First-principles data

ωB97M-V//ωB97X-D3(BJ) predicts that SiCl2(NH3)⁻(g, loosely bound complex) → SiCl2⁻(g) + NH3(g) (remark: not checked against measurements) has a fragmentation energy at 0 K of 0.25 eV.
ωB97M-V//ωB97X-D3(BJ) gives the gas-phase dissociation CF3NO⁺ → CF3⁺ + NO (parent molecule: trifluoronitrosomethane) (remark: not checked against measurements) a fragmentation energy at 0 K of 0.80 eV.
ωB97M-V//ωB97X-D3(BJ) gives the gas-phase dissociation SnH2(NHMe2)⁻ (in loosely held pieces) → SnH2⁻ + HNMe2 (remark: not checked against measurements) a fragmentation energy at 0 K of 0.30 eV.
ωB97M-V//ωB97X-D3(BJ) gives the gas-phase dissociation Ir(acac)(C2H4)⁺ → Ir(C2H4)⁺ + acac (acac: acetylacetonato) (remark: not checked against measurements) a fragmentation energy at 0 K of 4.32 eV.
ωB97M-V//ωB97X-D3(BJ) gives the gas-phase dissociation Ti(NH2)2(NMe2)2⁻ → Ti(NH2)(NMe2)2 + NH2⁻ (remark: not checked against measurements) a fragmentation energy at 0 K of 3.42 eV.
ωB97M-V//ωB97X-D3(BJ) gives the gas-phase dissociation MoOCl(OiPr)⁻ → MoCl(OiPr) + O⁻ (remark: not checked against measurements) a fragmentation energy at 0 K of 6.75 eV.
ωB97M-V//ωB97X-D3(BJ) predicts that the gas-phase dissociation Al(NMe2)3⁻ → Al(NMe2)2⁻ + NMe2 (remark: not checked against measurements; the ion is at best metastable) has a fragmentation energy at 0 K of 2.45 eV.
ωB97M-V//ωB97X-D3(BJ) predicts that the gas-phase dissociation PPhCl2⁺ → PPhCl + Cl⁺ (remark: not checked against measurements) has a fragmentation energy at 0 K of 7.67 eV.